First-principles data

α-cristobalite SiO2(101) surface with 4.9 NH2/nm², band of the free N-H stretch of weakly hydrogen-bonded NH2 bonded to Hf and Si (one mode per cell) at the reacting site after the step N-H* + Hf(NEtMe)4 → N-Hf(NEtMe)3* + HNEtMe, 1.6 nm² surface cell / PBEsol (remark: one of several forms of this termination; the product may have lower forms) / average length of the bonds undergoing the stretching vibration: 1.032 Å